{"compound": "Ce3SSe2Te3Tl3", "space_group": "Cm, monoclinic", "method": "DFT-PBEsol", "⟨d⟩ from the Ce site to its 6 NNs [Å]": 3.018}